HISS gives LaLuV$_{2}$O$_{8}$ (lanthanum lutetium vanadium oxide) [I$\bar{4}$m2] (in the LuInV$_{2}$O$_{8}$ lattice) (remark: without LO-TO splitting) a highest optical phonon frequency at Γ of 1069 1/cm. DFT (PBEsol) predicts that intermetallic TiZrIn [I4mm] (remark: without LO-TO splitting) has a highest optical phonon frequency at Γ of 234 1/cm.